Crystal; System; Method; Remark; Φ_n (P pointing away from the interface) [eV]; φ_Bn at the interface where P points from the film into the electrode [eV]; Hole injection barrier at the electrode from which the polarization points away [eV]; Hole barrier height for polarization directed toward the interface [eV]
shorted capacitor of wurtzite Al0.67Sc0.33N (0001) on Pt(111) and under Ti-ended TiN(111); 8 cation planes thick, ordered alloy with zigzag chains of the rarer cation, fcc Pt and rock-salt TiN strained to fit the film, abrupt single-domain model, polarized away from the top interface; r2SCAN+rVV10; "the same calculation in HSE06 missed its lab check; the top electrode is strained by up to 5.6%"; 0.70; 2.25; 2.72; 1.17
short-circuited Pt/PbTiO3/Pt heterostructure (tetragonal P4mm film, all layers (001)-oriented); 17 cation planes thick, ending in TiO2, fcc Pt strained to fit the film, abrupt single-domain model; PBEsol on r2SCAN+rVV10 geometries; "the same calculation in HSE06 missed its lab check; a band edge may be pinned at the Fermi level"; 0.64; 0.16; 1.04; 1.52
a shorted capacitor of tetragonal (P4mm) PbTiO3 (001) between SrO-ended SrRuO3(001) electrodes; 17 cation planes thick, ending in TiO2, at -1% biaxial strain, cubic perovskite SrRuO3 strained to fit the film, abrupt single-domain model; PBEsol on r2SCAN+rVV10 geometries; "the same calculation in HSE06 missed its lab check; sensitive to spin; carriers spilled into the film in r2SCAN+rVV10, so barriers and fields reflect a pinned band edge, not the interface"; 1.20; -0.28; 0.37; 1.85
short-circuited SrRuO3/BaTiO3/SrRuO3 (001) capacitor with a tetragonal P4mm film and SrO-terminated electrodes; monodomain ferroelectric of 25 cation planes with TiO2 terminations, cubic-perovskite-type SrRuO3 epitaxially strained to it, atomically sharp interfaces; r2SCAN+rVV10; "the same calculation in HSE06 missed its lab check; a band edge is near the Fermi level in r2SCAN+rVV10, so carriers may spill into the film"; 1.16; 0.25; 1.05; 1.96
short-circuited TiN(001)/PbTiO3(001)/TiN(001) heterostructure with PbTiO3 in the tetragonal P4mm phase; 16 cation planes thick, ending in TiO2 below and PbO above, rock-salt TiN strained to fit the film, abrupt single-domain model, polarized away from the top interface; spin-polarized r2SCAN+rVV10 on geometries relaxed without spin; "the same calculation in HSE06 missed its lab check; the electrode is strained by up to 8.1%; sensitive to the k-mesh; carriers spilled into the film in r2SCAN+rVV10, so barriers and fields reflect a pinned band edge, not the interface"; -0.11; -0.28; 2.10; 2.27
zero-bias junction of FE Hf0.5Zr0.5O2(001) (Pca2_1) with Ti-terminated TiN(111) on both sides; 8 cation planes thick, ordered alloy, rock-salt TiN strained to fit the film, abrupt single-domain model, polarization counted from cubic fluorite, with 1/2 O removed for each outermost cation at its top interface, polarized away from the top interface; HSE06 band edges on the r2SCAN+rVV10 line-up; "this method missed its lab check; the film became distorted at an interface"; 1.46; 0.94; 4.27; 4.80
TiB2(0001)/w-Al0.67Sc0.33N(0001)/TiB2(0001) junction in short circuit with B termination of both electrodes; film thickness: 8 cation planes, alloy order: zigzag minority-cation chains, electrodes: AlB2-type TiB2 strained to the film, interfaces: abrupt, single domain; PBEsol on r2SCAN+rVV10 geometries; "the same calculation in HSE06 missed its lab check; the electrode is strained by up to 6.8%; an electrode reconstructed"; 1.05; 2.35; 1.97; 0.66
w-Al0.67Sc0.33N(0001) capacitor (Al(111) electrodes, shorted, V = 0); 8 cation planes thick, ordered alloy with zigzag chains of the rarer cation, fcc Al strained to fit the film, abrupt single-domain model, with 2/3 N added for each outermost cation at its top interface, polarized away from the top interface; HSE06 band edges on the r2SCAN+rVV10 line-up; "this method missed its lab check; an electrode reconstructed"; 1.30; 1.39; 2.90; 2.81
a shorted capacitor of wurtzite AlN (0001) between Cr(110) electrodes; 8 cation planes thick, bcc Cr strained to fit the film, abrupt single-domain model; spin-polarized r2SCAN+rVV10 on geometries relaxed without spin; the same calculation in HSE06 missed its lab check; 2.12; 3.01; 2.83; 1.94
(001)-oriented polar orthorhombic ZrO2 (space group Pca2_1) between short-circuited (0001)-oriented titanium electrodes; film thickness: 8 cation planes, electrodes: hcp Ti strained to the film, interfaces: abrupt, single domain, P reference: cubic fluorite; RPBE on r2SCAN+rVV10 geometries; "the same calculation in HSE06 missed its lab check; the film became distorted at an interface"; 0.58; 0.52; 3.35; 3.41
(001)-oriented polar orthorhombic Hf0.5Zr0.5O2 (space group Pca2_1) between short-circuited (110)-oriented molybdenum electrodes; 8 cation planes thick, ordered alloy, bcc Mo strained to fit the film, abrupt single-domain model, polarization counted from cubic fluorite, with 1/2 O removed for each outermost cation at its top interface, polarized toward the top interface; LDA on r2SCAN+rVV10 geometries; the same calculation in HSE06 missed its lab check; 1.29; 0.75; 2.70; 3.24
a shorted capacitor of polar (Pca21) HfO2 (001) between Mo-ended MoN(0001) electrodes; 8 cation planes thick, NiAs-type MoN strained to fit the film, abrupt single-domain model, polarization counted from cubic fluorite; TASK on r2SCAN+rVV10 geometries; "the same calculation in HSE06 missed its lab check; the electrode is strained by up to 5.7%"; 2.18; 2.66; 3.69; 3.20
wurtzite-type AlN(0001) capacitor with Ti-terminated TiN(111) electrodes at zero bias; MFM stack with abrupt interfaces, single-domain FE of 12 cation layers, rock-salt-phase TiN strained to the FE lattice; PBEsol on r2SCAN+rVV10 geometries; "the same calculation in HSE06 missed its lab check; sensitive to spin"; 1.81; 2.08; 2.42; 2.15
wurtzite-type Al0.67Sc0.33N(0001) capacitor with Co-terminated CoAl(001) electrodes at zero bias; film thickness: 8 cation planes, alloy order: zigzag minority-cation chains, electrodes: CsCl-type CoAl strained to the film, interfaces: abrupt, single domain; r2SCAN+rVV10; "the same calculation in HSE06 missed its lab check; sensitive to spin"; 1.64; 0.40; 1.35; 2.59
wurtzite-type Al0.67Sc0.33N(0001) capacitor with Nb-terminated NbN(111) electrodes at zero bias; t_FE = 8 cation layers, ordered alloy (minority-cation zigzag chains), B1-NbN strained to match the FE, single domain, abrupt electrode/FE interfaces; PBEsol in Quantum ESPRESSO on r2SCAN+rVV10 geometries; "the same calculation in HSE06 missed its lab check; the electrode is strained by up to 5.0%; a band edge may be pinned at the Fermi level"; 0.78; 0.20; 1.86; 2.44
(111)-oriented polar orthorhombic Hf0.5Zr0.5O2 (space group Pca2_1) between short-circuited (0001)-oriented ruthenium electrodes; 6 cation planes thick, ordered alloy, hcp Ru strained to fit the film, abrupt single-domain model, polarization counted from cubic fluorite, with 1/2 O removed and 1/2 F added for each outermost cation at its top interface, polarized away from the top interface; PBEsol with a finer k-mesh on r2SCAN+rVV10 geometries; the same calculation in HSE06 missed its lab check; 1.35; 1.75; 2.66; 2.25
shorted capacitor of (0001)-oriented wurtzite-type AlN with (001)-oriented, SrO-terminated SrRuO3 electrodes; 8 cation layers thick, cubic perovskite SrRuO3 strained to match the film, single domain with abrupt interfaces; PBEsol with a finer k-mesh on r2SCAN+rVV10 geometries; "the same calculation in HSE06 missed its lab check; an electrode reconstructed; carriers spilled into the film in r2SCAN+rVV10, so barriers and fields reflect a pinned band edge, not the interface"; 4.38; -0.12; -0.36; 4.14
wurtzite-type Al0.67Sc0.33N(0001) capacitor with Ti-terminated TiN(111) electrodes at zero bias; 8 cation planes thick, ordered alloy with zigzag chains of the rarer cation, rock-salt TiN strained to fit the film, abrupt single-domain model, with 1 N added for each outermost cation at its top interface, polarized toward the top interface; HSE06 band edges on the r2SCAN+rVV10 line-up; "this method missed its lab check; the electrode is strained by up to 5.6%"; 1.00; 2.38; 3.30; 1.91
a shorted capacitor of wurtzite Al0.67Sc0.33N (0001) between Mo(110) electrodes; 8 cation planes thick, ordered alloy with zigzag chains of the rarer cation, bcc Mo strained to fit the film, abrupt single-domain model, with 2/3 N added for each outermost cation at its top interface, polarized toward the top interface; LDA on r2SCAN+rVV10 geometries; the same calculation in HSE06 missed its lab check; 0.79; 1.31; 2.03; 1.51
short-circuited Pd/KNbO3/Pd heterostructure (tetragonal P4mm film, all layers (001)-oriented); 16 cation planes from NbO2 at the bottom to KO at the top, Pd (fcc) strained to the film's in-plane cell, sharp-interface monodomain model, P directed bottom to top after flipping spontaneously; spin-polarized r2SCAN+rVV10 on geometries relaxed without spin; "the same calculation in HSE06 missed its lab check; carriers spilled into the film in r2SCAN+rVV10, so barriers and fields reflect a pinned band edge, not the interface"; -0.05; 0.46; 2.04; 1.52
w-GaN(0001) capacitor (Mo(110) electrodes, shorted, V = 0); monodomain ferroelectric 8 cation layers thick, bcc Mo strained to be commensurate with it, sharp interfaces; r2SCAN+rVV10; "the same calculation in HSE06 missed its lab check; a band edge is near the Fermi level in r2SCAN+rVV10, so carriers may spill into the film; in GaN, electron barriers came out too high and hole barriers too low"; 0.21; 1.36; 2.09; 0.94
shorted capacitor of (0001)-oriented wurtzite-type Al0.67Sc0.33N with (001)-oriented, SrO-terminated SrMoO3 electrodes; 8 cation planes thick, ordered alloy with zigzag chains of the rarer cation, cubic perovskite SrMoO3 strained to fit the film, abrupt single-domain model; PBEsol on r2SCAN+rVV10 geometries; "the same calculation in HSE06 missed its lab check; an electrode reconstructed; sensitive to spin; carriers spilled into the film in r2SCAN+rVV10, so barriers and fields reflect a pinned band edge, not the interface"; 1.53; -0.84; 0.25; 2.62